HSEsol predicts that a sheet of Al3B5N5P3 (space group Cm) (1 layer) (remark: doubtful) has a CBM depth below vacuum of 3.76 eV.
optB88-vdW predicts that NiB2O4 (space group #15) (remark: not the ground state) has a maximum local spin moment of 1.610 μB.
Stillinger-Weber (force field) gives Zn3HgTe4 (space group #8) a mean atomic volume of 29.6 Å^3/atom.
rev-vdW-DF2 predicts that As3Se2 (space group C2/m) has a D(E) averaged from about 0.4 eV below to about 0.4 eV above EF of 0.407 states/eV per atom.
TASK gives a substitutional Ti impurity at the Sc site in Sc6TeO12 (space group #148) (1/12 substitution) a theoretical largest spacing between adjacent energy levels near the Fermi level of 2.522 eV and a theoretical gap between the highest occupied and lowest unoccupied levels of 0.788 eV.
DFT (PBEsol) predicts that a neutral Mo-on-Be antisite (12-fold site) in Be12Mo (space group I4/mmm) (52-atom cell, Mo-rich) has an E_f of 3.43 eV.
HSEsol gives the (111) surface of In2Mg6N (space group #225) (5.1 Å thick layer) a theoretical band gap Eg of 0.00 eV.
MS-PBEl gives Ti substituting for W in WMo5Al2 (space group P-4m2) (1 in 4) a D(E) averaged from about 0.4 eV below to about 0.4 eV above EF of 0.418 states/eV per atom.
DFT (PBEsol) gives Ga2Co2Sr (space group #139) a D(E) averaged from about 0.2 eV below to about 0.2 eV above EF of 0.422 states/eV per atom, a GH of 38.26 GPa, a Young's modulus E in the Hill approximation of 97.44 GPa, a C11 of 144.9 GPa, a C12 of 42.86 GPa and a C13 of 50.93 GPa.
DFT (PBEsol) predicts that the (010) surface of Fe2P2O7 (space group #14) (14.7 Å thick layer) has an E_vac − E_VBM of 4.46 eV.
r²SCAN+D3(BJ) gives a substitutional vanadium impurity at the Nb site (site 1 of 2) in WNbS4 (space group #8) (1/6 substitution) (remark: doubtful: the cells may be in different spin or electronic states, so their differences needn't come from the stated change) an energy of substitution of 0.23 eV.
DFT (PBEsol) gives a substitutional vanadium impurity at the Cr site in Cr2K2O7 (space group #15) (1/8 substitution) a total spin moment per cell of 1 μB and a maximum local spin moment of 0.366 μB.
rigid-ion Morse (force field) gives Sc2TiO5 (space group Cmcm) a GH of 70.66 GPa, a Young's modulus E in the Hill approximation of 187.1 GPa, a Poisson's ratio (Hill) of 0.324, a vL (polycrystal) of 8.734 km/s, a transverse wave speed cT in a polycrystalline solid of 4.459 km/s and a Debye temperature from elastic wave velocities of 637.2 K.
HISS predicts that Zn7MgO8 (space group #121) has a theoretical largest spacing between adjacent energy levels near the Fermi level of 3.632 eV and a theoretical gap between the highest occupied and lowest unoccupied levels of 3.632 eV.
r2SCAN meta-GGA predicts that the (11-20) surface of Al2AgAu2Ca (space group #164) (4.4 Å thick layer) has an avg. NN distance rNN of 2.681 Å, a film thickness t from the outermost nuclear positions of 2.682 Å and a minimum interatomic distance of 2.551 Å.
PET-OMat-S (machine-learned potential) gives the (110) surface of AlRuMnTi (space group #216) (4.2 Å thick layer) a surface formation energy of 2.05 J/m^2.
rVV10 gives a substitutional Ge impurity at the Sn site in SnPb2Br6 (space group #166) (1/4 substitution) a lattice constant a of 4.409 Å, a c-axis length of 55.81 Å, an average distance from the dopant site to its 6 nearest neighbors of 2.920 Å and a ΔV/V (per-atom volumes) of -0.770 %.
optPBE-vdW predicts that the (11-20) surface of GaPd2Ba (space group #166) (4.4 Å thick layer) (remark: doubtful) has a D(E) averaged from about 0.2 eV below to about 0.2 eV above EF of 0.662 states/eV per atom.
r2SCAN meta-GGA predicts that a neutral Mg vacancy (next to 9 Mg and 3 Y) in Mg5Y (space group R32) (24-atom cell, Mg-rich) has an E_f of 1.14 eV.
HISS predicts that the (110) surface of Zn2AgPd (space group #225) (6.5 Å thick layer) has a workfunction of 4.59 eV.
HSE06 hybrid DFT predicts that ZnMnHg4Mg2Te8 (space group #121) has a theoretical band gap Eg of 1.08 eV.
HISS predicts that NiAs-type CuSn has a D(E) averaged from about 0.4 eV below to about 0.4 eV above EF of 0.270 states/eV per atom.
TM predicts that Lu substituting for Sc (next to 3 La and 9 Sc) in La2Sc3 (space group R-3m) (1 in 21) (remark: doubtful: it includes the strain energy of another functional's geometry) has an energy of substitution of -0.04 eV.
DFT (PBEsol) predicts that a neutral Ge vacancy defect (site 3 of 7) in SnGe13 (space group #44) (28-atom cell, Sn-rich growth conditions) (remark: doubtful: a label or description may not fit the structure that was computed) has an E_f of 1.66 eV.